First-principles data

monoclinic Pb3Sn3S4TeSe (Cm) by PBEsol -> volume per atom 26.3 Å^3/atom
orthorhombic La5Ru2Sn intermetallic (Fmmm), yttrium incorporated on the lanthanum sublattice (YLa) (4-fold site), 1 out of 20 by optB88-vdW -> density of electronic states g(E) within roughly 0.4 eV on either side of the Fermi level 0.869 states/eV per atom
monoclinic InGa5N5As (Cm), neutral nitrogen-site vacancy (VN) (site 1 of 5), supercell size: 36 atoms, reference: pure elements by PBEsol -> formation enthalpy 1.71 eV
monoclinic FeCo2 intermetallic (C2/m), (1 1 0) surface plane, thickness t = 6.8 Å by EAM (force field) (remark: doubtful: this method may have relaxed the cell to another structure than the given one) -> E_surf 2.06 J m-2
orthorhombic Pt7Ag5 intermetallic (Pmm2) by HSE06 -> density of electronic states g(E) within roughly 0.4 eV on either side of the Fermi level 0.506 states/eV per atom
monoclinic W2S3Se (Pc) by HSE06+D3(BJ) -> calculated width of the largest electronic gap close to EF 1.536 eV, calculated energy gap between occupied and unoccupied states 1.536 eV
orthorhombic PdZn5 intermetallic (Amm2) by vdW-DF3-opt1 -> density of electronic states g(E) within roughly 0.2 eV on either side of the Fermi level 0.270 states/eV per atom
L12 NbRh3, sodium incorporated on the niobium sublattice (NaNb), doped with 12.5% sodium by PBEsol -> density of electronic states g(E) within roughly 0.4 eV on either side of the Fermi level 0.724 states/eV per atom